Calculated properties

Task: estimate the GGA-PBEsol result for V$_{B}^{0}$ in orthorhombic FeNiB (space group Ima2, no. 46) (24-atom supercell, elemental reference states).
Answer: formation energy E$_{f}$ 1.44 eV

Q: What does GGA-PBE give for ε-dititanium nitride (100) (space group P4$_{2}$/mnm, no. 136) (12.4 Å slab)?
A: The surface energy per unit area is 2.77 J m⁻².

Q: What does r²SCAN give for orthorhombic Hf$_{4}$NbC$_{3}$N$_{2}$ (space group Imm2, no. 44)?
A: The heat of formation is -1.46 eV/atom.

Task: estimate the MACE-MPA-0 (machine-learned potential) result for V$_{Al}^{0}$ in rhombohedral Sc$_{2}$GaAlO$_{6}$ (space group R3, no. 146) (40-atom supercell, elemental reference states).
Answer: formation energy E$_{f}$ 11.35 eV

Q: What does PBE+D3(BJ) give for trigonal CSi$_{3}$ (11-20) (space group P3m1, no. 156) (6.8 Å slab) (remark: doubtful: it includes the strain energy of another functional's geometry)?
A: The surface energy per unit area is 0.94 J m⁻².

Task: estimate the HSE result for trigonal Al$_{2}$NP (11-20) (space group P3m1, no. 156) (6.9 Å slab).
Answer: IP 5.80 eV

Q: What does r²SCAN give for orthorhombic Li$_{2}$Ag$_{2}$Sn$_{2}$SbAs$_{3}$ (space group Fmm2, no. 42) (remark: doubtful: it includes the strain energy of another functional's geometry)?
A: The ΔE$_{mix}$ vs. P-4m2 LiAgSnSb$_{2}$ and P-4m2 LiAgSnAs$_{2}$ is 5.669 meV atom⁻¹.

Q: What does GGA-PBEsol give for orthorhombic TiTaSi$_{4}$ (110) (space group F222, no. 22) (8.3 Å slab)?
A: The E$_{vac}$ − E$_{F}$ is 4.29 eV.

Task: estimate the PBE+D3 result for V$_{S}^{0}$ (next to 3 In and 1 Zn) in a sheet of zinc indium sulfide (calculated in a cell of 28 atoms) (remark: doubtful).
Answer: EA 5.22 eV

Q: What does GGA-PBE give for trigonal Ga$_{6}$AsN$_{5}$ (space group P31m, no. 157) (remark: doubtful: it includes the strain energy of another functional's geometry)?
A: The ΔE$_{mix}$ vs. P63mc GaN and P63mc GaAs is 122.9 meV atom⁻¹.

Q: What does RPBE give for V$_{Zr}^{0}$ (site 1 of 2) in trigonal HfZr$_{3}$Ti$_{2}$N$_{6}$ (space group P-3m1, no. 164) (calculated in a cell of 48 atoms)?
A: The density of states within about 0.4 eV of the Fermi energy is 0.327 states/eV per atom.

Q: What does optB88-vdW give for TlSe-type InTlTe$_{2}$ (101) (8.1 Å slab) (remark: doubtful: the cells may differ in a second way, such as a distortion that only some of them made, so their differences needn't come from the stated change)?
A: The IP is 4.45 eV.

Q: What does GGA-PBEsol give for the (001) surface of Nb (space group Im-3m) (19.6 Å film)?
A: The E$_{vac}$ − E$_{F}$ is 3.68 eV.
When it is measured, the work function is 4.02 eV (bcc, single crystal, (001) face).

Q: What does GGA-PBE give for trigonal Ga$_{3}$AlAs$_{2}$Sb$_{2}$ (11-20) (space group P3m1, no. 156) (4.2 Å slab)?
A: The mean distance to the closest neighbouring atom is 2.485 Å, the separation of the film's two opposite outermost atomic planes is 2.914 Å and the smallest interatomic separation is 2.429 Å.

Task: estimate the PBE+D3(BJ) result for a nanosheet of trigonal C$_{2}$As$_{2}$Te (space group P-3m1, no. 164) (1 monolayer).
Answer: heat of formation 0.89 eV/atom

Task: estimate the PET-OMat-S+D3(BJ) (machine-learned potential) result for Sn2SSe3 (space group Cm).
Answer: bulk elastic modulus 37 GPa